DFT results

1. 4H-SiC [P63mc], N on C's site next to Ti on Si's site, 4H polytype, charge 0, spin 1/2, on the hexagonal site of C and the quasi-cubic site of Si, about Cs symmetry, nucleus: C with 3 Si at 1.83 to 1.85 Å and 1 Ti at 2.02 Å, 2.02 Å from the atom with the most spin, mean of 2 alike: PBEsol on HSE06 geometries ¹³C isotropic hyperfine parameter a_iso -6.60 MHz, b(¹³C) (where A∥ = a + 2b) 0.38 MHz, N↑ − N↓ in the atom's Voronoi cell 0.005 electrons
2. diamond (C), Be–S complex (Be_C–S_C), charge -1, spin 1/2, about Cs symmetry, nucleus: C with 4 C at 1.53 to 1.56 Å, 2.48 Å from the atom with the most spin, mean of 2 alike: PBEsol on HSE06 geometries ¹³C isotropic hyperfine parameter a_iso 43.3 MHz, b(¹³C) (where A∥ = a + 2b) 0.48 MHz, N↑ − N↓ in the atom's Voronoi cell 0.021 electrons